DFT results

a free-standing (001) film of 6 cation layers cut from polar orthorhombic (Pca21) Hf0.5Zr0.5O2, polar axis c, Hf and Zr in alternate planes, with 1 × (O replaced by N on the positive face and H⁺ added on the negative face) per 26 Å² cell by HSE06 on r²SCAN+rVV10 geometries (remark: not checked against measurements; rough, as the bare film leaves this phase) => energy change from the bare film (per pair of charges put on the faces, taking up NH3 and giving off H2O, negative if favorable) 3.061 eV
H/Ge(100)-(2×1) with H-Ge-Ge-H dimers, etch step (*Ge)2GeBr2 + Br2(g) → (*Ge)GeBr3 + *GeBr (Br2 breaking the Ge-Ge back bond; once the site has reacted with 1 HBr), 1.28 nm² cell by r²SCAN+rVV10 => length of the new Ge-Br bond in the product (shorter of two) 2.38 Å, length of the new Ge-Br bond in the product (longer of two) 2.42 Å
monoclinic ZrO2 in P21/c, Nb–Ga complex (Nb_Zr–Ga_Zr), charge +1, spin 1/2, about C1 symmetry, nucleus: O with 3 Zr at 2.04 to 2.18 Å, 2.94 Å from the atom with the most spin by r²SCAN on HSE06 geometries (remark: a lower, rearranged state exists; in a test radical the isotropic part was over 25% off the all-electron value) => isotropic ¹⁷O hyperfine coupling a -5.35 MHz, axial ¹⁷O hyperfine coupling b (A∥ = a + 2b) -5.58 MHz
Rh(CH2CHCH2)(CO)2* → Rh(CH2CHCH)(CO)2* + H* on Rh(211) precovered with 1.9 CH2CHCH2/nm², 1.07 nm² cell by harmonic transition-state theory on rev-vdW-DF2 (remark: this method missed its lab check on clean surfaces' barriers; the layer rearranges into a higher form than its reference, and a lower one may exist; may be too fast, as any rise to the separated fragments isn't counted) => log10 of the forward rate constant in s⁻¹ (200 °C) 10.0, log10 of the forward rate constant in s⁻¹ (300 °C) 10.5, log10 of the forward rate constant in s⁻¹ (400 °C) 10.8
W2C in P-31m, dissolved Ir, rich limits set by the pure elements or spontaneous vacancies, ignoring other compounds by r²SCAN (remark: not checked against measurements) => equilibrium activation energy of diffusion as an interstitial, from its most stable site (W-rich) 5.04 eV, equilibrium activation energy of diffusion as an interstitial, from its most stable site (C-rich) 5.08 eV
amorphous Al2SiO5, reaction Al-O + H2 → Al-H + H-O of one molecule with one Al-O bond, at one 1.7 Å bond picked for a low transition state and for a low product, with the attacked Al bonded to 4 O, and the leaving O to 2 Al at an angle of 126° to the bond by PBE0-D3(BJ) on r²SCAN+rVV10 geometries (remark: the same calculation in r2SCAN+rVV10 missed its lab check on reaction energies; a learned potential made the glass; the search is unsure in glasses with a metal; the attacked bond doesn't fully break) => reaction energy (from the free gas and the empty glass, negative if favourable) 0.16 eV
zinc-blende SiGe in F-43m, P on Si's site next to interstitial F, an ordered alloy, charge 0, Cs symmetry, atom: the defect's F, with 1 Si as neighbours by r²SCAN => single-atom (Einstein) wavenumber (stiffest axis, with all other atoms held) 319 cm-1, single-atom (Einstein) wavenumber (middle axis, with all other atoms held) 254 cm-1, single-atom (Einstein) wavenumber (softest axis, with all other atoms held) 243 cm-1
Si dangling bond bonded to two O atoms and one Si atom near the interface between SiO2 and Si(110), 1.4 Å into the amorphous SiO2 from interface 1, total charge 0, reaction: Si-Cl + H2O → Si-OH + HCl by HISS + transition-state theory with a kT/h prefactor (remark: one path at one site in one model; a higher saddle may be missing; not checked against measurements) => log10 of the zero-point-corrected forward rate per second (at 125 °C) -2.4, log10 of the zero-point-corrected forward rate per second (at 400 °C) 4.1, log10 of the zero-point-corrected reverse rate per second (at 125 °C) -3.8, log10 of the zero-point-corrected reverse rate per second (at 400 °C) 3.2
the gas-phase ion-pair formation e⁻ + SeCl(OSiMe3) → Se(OSiMe3)⁺ + Cl⁻ + e⁻ by B2GP-PLYP-D3(BJ)//ωB97X-D3(BJ) (remark: not checked against measurements) => thermochemical threshold energy at 0 K 7.04 eV
amorphous Al2O3 between Mo(110) electrodes with 6.2 more O per nm², Mo atom (bonded to 3 O at 2.18 to 2.40 Å and 7 Mo at 2.63 to 3.29 Å; 3.1 Å from the defect's centre; in the electrode's outer plane) at La on Mo's site (0.6 Å outside the electrode's outer plane) in a stack by PBEsol ΔSCF on r²SCAN geometries (remark: atoms' shifts narrowly missed their lab check; one small model of the interface; the stack has a lower, rebuilt form) => core-level Mo 3d binding-energy shift (relative to the same atom without the defect) -0.16 eV, initial-state part of the Mo 3d shift (relative to the same atom without the defect) -0.15 eV, final-state (screening) part of the Mo 3d shift (relative to the same atom without the defect) -0.01 eV
zinc-blende GaAs in F-43m, Ga on As's site next to a vacancy of As, charge +2, spin 1/2, about Cs symmetry, nucleus: As with 4 Ga at 2.39 to 2.47 Å, 3.98 Å from the atom with the most spin, mean of 2 alike by HSE06 (remark: probably depends on the cell's size; the isotropic part lacks core polarization; in a test radical the isotropic part was over 25% off the all-electron value) => principal ⁷⁵As hyperfine value (smallest in size) -0.78 MHz, principal ⁷⁵As hyperfine value (middle in size) 0.94 MHz, principal ⁷⁵As hyperfine value (largest in size) 18.6 MHz
a shorted capacitor of wurtzite Zn0.67Mg0.33O (0001) between N-ended WN(0001) electrodes, 8 cation planes thick, ordered alloy with zigzag chains of the rarer cation, NiAs-type WN strained to fit the film, abrupt single-domain model by r²SCAN+rVV10 (remark: not checked against measurements; an electrode reconstructed; carriers spilled into the film in r2SCAN+rVV10, so barriers and fields reflect a pinned band edge, not the interface) => out-of-plane polarization in the film's middle as a share of the bulk's 97 %